{"formula": "PbMn2Br6", "sg": "C2/m, No. 12", "xc": "optB86b-vdW+U", "net magnetization [μB/atom]": 1.11}
{"formula": "TiSn2TaSe8", "sg": "C2/m, No. 12", "xc": "r2SCAN+D3(BJ)", "D(E) averaged from about 0.4 eV below to about 0.4 eV above EF [states/eV per atom]": 0.317}
{"formula": "TaMo", "sg": "P4/nmm, No. 129", "xc": "DFT (LDA)", "D(E) averaged from about 0.2 eV below to about 0.2 eV above EF [states/eV per atom]": 0.657}
{"formula": "BeAg2GeS4", "sg": "I-4, No. 82", "case": "bismuth substitutional on germanium (Bi_Ge), 1 in 4", "xc": "PET-OMat-S (machine-learned potential)", "substitutional energy [eV]": 1.32}